{"compound": "bixbyite indium(III) oxide", "space_group": "Ia-3, No. 206", "system": "fluorine–fluorine defect pair (F_i–F_O), charge +1, spin 1/2, about C1 symmetry, nucleus: F with 3 In at 2.12 to 2.28 Å and 1 F at 2.41 Å, part of the defect, 4.31 Å from the atom with the most spin", "method": "r2SCAN on HSE06 geometries", "net spin within the atom's Voronoi cell [electrons]": 0.000}
{"compound": "β-silicon nitride", "space_group": "P63/m, No. 176", "system": "yttrium atom occupying a silicon lattice site (Y_Si), charge -2, spin 1/2, about Cs symmetry, nucleus: Si with 4 N at 1.72 to 1.73 Å, 7.39 Å from the atom with the most spin", "method": "DD-PBE0 on HSE06 geometries", "remark": "this charge is never the stable one", "net spin within the atom's Voronoi cell [electrons]": 0.003}